Task: estimate the PBEsol result for RhAu2Zn3(110) surface in P4/mmm (slab thickness = 8.6 Å).
Answer: surface energy 1.33 J/m²

Q: What does r2SCAN give for Zn_Ru in Ba2LaRuO6 in R-3 (1/4 substitution) (remark: not the ground state)?
A: The calculated widest gap near the Fermi level is 0.653 eV and the calculated gap between filled and empty levels is 0.000 eV.

Q: What does HSE06 give for SnGe2SiSe7S in P1?
A: The volume is 28.9 Å³ per atom.

Task: estimate the r2SCAN result for the (010) surface of Gd2OS2 in P21/c (10.4 Å film).
Answer: largest spin moment on one atom 6.929 μB

Q: What does HSE06 give for Sc4CoRh5Sn4 in Pm?
A: The volume is 17.7 Å³ per atom.

Q: What does r2SCAN give for Nb4Mn5Al in P4/mmm?
A: The calculated band gap is 0.00 eV.

Q: What does HSE06 give for the (11-20) surface of Mg2Cd2S3Te in P3m1 (10.5 Å film)?
A: The calculated band gap is 2.31 eV.

Q: What does PBEsol give for Mg2Cd3STe4 in Imm2?
A: The formation energy is -0.62 eV per atom.

Task: estimate the r2SCAN result for CaPtPdGa5(100) surface in Imm2 (slab thickness = 9.8 Å).
Answer: density of states within about 0.2 eV of the Fermi level 0.390 states/eV per atom

Task: estimate the HSE06 result for B substituting for C (next to 3 Ta and 3 V) in TaNbVC2 in R3m (1 in 14).
Answer: substitution energy -0.08 eV

Task: estimate the LDA+U result for Mg5VO6(010) surface in C2/m (slab thickness = 9.0 Å).
Answer: largest spin moment on one atom 2.307 μB

Task: estimate the DD-r²SCANH result for Nb_Se in CuSeO4 in C2/c (1/6 substitution) (remark: doubtful: the k-mesh, or the interpolation on it, may be too coarse).
Answer: calculated widest gap near the Fermi level 3.421 eV and calculated gap between filled and empty levels 0.717 eV

Task: estimate the PBEsol+D3(BJ) result for As2PS6 in P-31m.
Answer: density of states within about 0.4 eV of the Fermi level 0.312 states/eV per atom

Q: What does optB86b-vdW give for C_i[0] in VIrRh2 in P4/mmm (32-atom supercell, referenced to the pure elements) (remark: doubtful: it includes the strain energy of another functional's geometry)?
A: The formation energy is 1.24 eV.

Task: estimate the HSE06 result for B_Al in Zr5AlSn3 in P6_3/mcm (1/4 substitution).
Answer: density of states within about 0.4 eV of the Fermi level 0.525 states/eV per atom

Q: What does r²SCAN+SOC give for HfTi3Ni3Si5 in Pm?
A: The density of states within about 0.4 eV of the Fermi level is 0.624 states/eV per atom.

Task: estimate the r2SCAN result for InMnVF6(11-20) surface in P312 (slab thickness = 5.5 Å).
Answer: surface energy 0.20 J/m²

Task: estimate the MN15-L result for As_Sb[0] in Al4P2AsSb in I-4 (40-atom simulation cell).
Answer: calculated widest gap near the Fermi level 1.637 eV and calculated gap between filled and empty levels 1.637 eV

Q: What does HSE12s give for a vanadium-on-Hf substitution (next to 2 S and 4 Se) in a sheet of Hf2Zr3S7Se3 (1/4 substitution)?
A: The calculated widest gap near the Fermi level is 0.999 eV, the calculated gap between filled and empty levels is 0.999 eV, the net spin moment of the cell is 1 μB and the largest spin moment on one atom is 1.248 μB.

Q: What does WC give for Ti2GaC in R3m?
A: The density of states within about 0.4 eV of the Fermi level is 0.418 states/eV per atom.

Task: estimate the PBEsol result for PbSe(10-10) surface in P6_3/mmc (slab thickness = 3.6 Å).
Answer: work function 4.39 eV

Q: What does PBEsol give for Pb4SnSe2Te3 in Cm?
A: The bulk modulus is 47 GPa.

Task: estimate the r2SCAN result for Va_Nb[0] (14-fold site) in TaNb2W2Mo in Amm2 (24-atom simulation cell).
Answer: density of states within about 0.4 eV of the Fermi level 0.744 states/eV per atom

Q: What does HSE03 give for Ni substituting for Pd in Sc2RhPd in P4/mmm (1 in 8)?
A: The density of states within about 0.4 eV of the Fermi level is 0.478 states/eV per atom.